Computed values

| Compound | Case | Functional | Remark | Principal component of A(¹⁷⁷Hf) with the smallest absolute value [MHz] | Intermediate-magnitude principal value of the ¹⁷⁷Hf hyperfine tensor [MHz] | Hafnium-177 hyperfine interaction tensor eigenvalue farthest from zero [MHz] |
|---|---|---|---|---|---|---|
| monoclinic hafnium dioxide | O vacancy neighboring Nb replacing Hf, charge -1, spin 1, on the O site with 4 Hf at a mean 2.20 Å, about C1 symmetry, nucleus: Hf with 7 O at 2.04 to 2.28 Å, 3.32 Å from the atom with the most spin | hybrid DFT (HSE06) | hardly checked against measurements for such a metal; the isotropic part lacks core polarization | 4.73 | 5.15 | 5.47 |